First-principles data

BHZr (P6_3/mmc)
functional: DFT-PBE
volume: 9.7 Å^3/atom

As4Os3Te2 (Pnnm)
functional: r²SCAN+rVV10
volume: 18.9 Å^3/atom

MnO2Rb (Cmcm)
functional: hybrid DFT (HSE06)
calculated energy band gap: 3.73 eV

YAlH6 (R-3m)
functional: hybrid DFT (HSE06)
formation energy per atom: -0.33 eV/atom

Be4AlBN2 (R-3m)
functional: DFT-PBE
formation energy per atom: -0.41 eV/atom

MoNaO6Os (P3)
functional: r²SCAN+U
energy lowering from the trial's own spin structure to the most stable one found, whether collinear or non-collinear: 1.8 meV per magnetic atom
energy gain of noncollinear order at fixed geometry: 1.7 meV per magnetic atom
∠(Si, Sj) for the closest spins that are neither parallel nor antiparallel: 120 °
noncollinear (NCL) energy gain ΔE vs. the lowest collinear (CL) state: 1.4 meV per magnetic atom
energy gain of noncoplanar order over the lowest coplanar or collinear state: 0.0 meV per magnetic atom
stabilisation of the most favourable collinear or non-collinear magnetic structure with respect to FM: 21 meV per magnetic atom

F12Ge5 (P2_1/c)
functional: r²SCAN+rVV10
mass density: 4.07 g/cm^3
energy relative to competing phases: 6 meV per atom
cohesive energy of the solid: 4.17 eV/atom

AlAuO3 (C2/m)
functional: hybrid DFT (HSE06)
calculated energy band gap: 2.85 eV

Au2BaGe2 (I4/mmm)
functional: DFT-PBE
formation energy per atom: -0.51 eV/atom

Ag3O (P-31m)
functional: DFT-PBE
magnetic moment: 0.00 μB/atom

CsKCa2F6 (R32)
functional: r²SCAN0
magnetic moment: 0.00 μB/atom

YNiSi3 (Cmmm)
functional: DFT-PBE
formation energy per atom: -0.70 eV/atom

TiS3 (titanium trisulphide) (P2_1/m)
functional: vdW-DF-cx
mass density: 3.32 g/cm^3
energy relative to competing phases: -53 meV per atom
expt.: density 3.22 g/cm³ (pycnometry)

AlBi2K2Na (Ibam)
functional: hybrid DFT (HSE06)
calculated Eg^dir: 1.10 eV

GaI3Li (C2/m)
functional: r²SCAN+rVV10
magnetic moment: 0.00 μB/atom

F24LiMn3Tl9 (Pmm2)
functional: r²SCAN+U
volume: 16.9 Å^3/atom